At the PET-MAD-S 1.6+D3(BJ) (machine-learned potential) level, Na2LiTlI4 [Cmmm] (remark: doubtful: the cell and its end members may not have kept one structure) shows a Na3TlI4–Li3TlI4 mixing energy (Cmmm endmembers as reference) of -13.55 meV atom⁻¹.